Calculated properties

## F4 Na1 Ti1 (Pbcn), at 300 kelvin
r2SCAN+U results
percentage ratio of third-order to harmonic forces under classical thermal sampling: 22
percent of heat-carrying phonon scattering due to four-phonon processes: 13
off-diagonal contribution to lattice thermal conductivity in percent: 24